Computed values

Within DSH, Ga4In3P6As (space group R3m) is found to have a calculated band gap of 1.64 eV.
Within DSH, α-BFO (+2% (10-10) biaxial strain) is found to have a calculated band gap of 4.47 eV.
Cd2AsI (space group I-42d) (pressure: 1 GPa) was studied in GLLB-SC, where its calculated band gap equals 1.46 eV.
Within MS0, SnGeSSe (space group R3m) (+1.5% (0001) biaxial strain) is found to have a calculated band gap of 0.36 eV.
Mn2Mg2SeTe3 (space group P-4m2) (keeping the Mg2Zn2SeTe3 lattice) was studied in DFT-LDA, where its calculated band gap equals 0.00 eV.
MgBaS2 (space group Cmcm) was studied in HSE06 hybrid DFT, where its calculated band gap equals 3.26 eV.
Within HSE06 hybrid DFT, Bi2Ti4SbAs5 (space group Pm) is found to have a calculated band gap of 0.00 eV.
Within r2SCAN meta-GGA, Cd3BeS2Se2 (space group R3m) (+1% (10-10) biaxial strain) is found to have a calculated band gap of 1.23 eV.
RuPd2NiGe2 (space group P-4m2) was studied in r2SCAN meta-GGA, where its calculated band gap equals 0.00 eV.
dititanium nitride (space group Cmcm) was studied in HISS, where its calculated band gap equals 0.00 eV.
Within r²SCAN+SOC, Cd2AgZn (space group P4mm) is found to have a calculated band gap of 0.00 eV.
LiTlSSe (space group I212121) was studied in evGW@r²SCAN, where its calculated band gap equals 2.32 eV.
TaLu2LiO6 (space group P21/c) (keeping the LiLa2TaO6 lattice) was studied in r2SCAN meta-GGA, where its calculated band gap equals 4.46 eV.
Within r²SCAN0, Sc2HgSe2Te2 (space group C2) (+3% (001) biaxial strain) is found to have a calculated band gap of 2.66 eV.
Within GFN1-xTB (tight binding), Si2CGe (space group Pmn21) (-1.2% uniaxial strain along [010]) is found to have a calculated band gap of 0.00 eV.
Ta2AlScO8 (space group Cmmm) was studied in DFT-LDA, where its calculated band gap equals 2.32 eV.